[DFT-PBEsol] Zn2SiO4-V (Imma), Cu substituting for Si, 1 in 4: energy of substitution = 8.55 eV
[PET-MAD-S 1.6 (machine-learned potential)] rhombohedral Cd4S3Se (R3m), Zn on the Cd site (site 1 of 8), on 1 of 24 sublattice sites: energy of substitution = -0.23 eV
[DFT (LDA)] xifengite (Fe5Si3), Sb on the Fe site (15-fold site), on 1 of 20 sublattice sites (remark: doubtful: it includes the strain energy of another functional's geometry): energy of substitution = 2.53 eV
[HSE06+D3(BJ)] hexagonal niobium(IV) selenide (P6_3/mmc), Y on the Nb site (site 2 of 2), on 1 of 12 sublattice sites (remark: doubtful: it includes the strain energy of another functional's geometry): energy of substitution = -0.42 eV
[r2SCAN+SOC] trigonal Hf3S5Te (P3m1), Bi on the Te site, on 1 of 4 sublattice sites (remark: doubtful: it includes the strain energy of another functional's geometry): energy of substitution = 1.39 eV
[DFT-PBEsol] Ta2AlC MAX phase (P6_3/mmc), Pb on the Al site, on 1 of 8 sublattice sites: energy of substitution = 1.63 eV
[r2SCAN+SOC] antifluorite dimagnesium germanide (Fm-3m), Sb on the Mg site, on 1 of 32 sublattice sites: energy of substitution = 2.47 eV
[WC] tetragonal Cs2PtF4Cl2 (I4/mmm), Ba on the Cs site, on 1 of 8 sublattice sites (remark: doubtful: it includes the strain energy of another functional's geometry): energy of substitution = -1.88 eV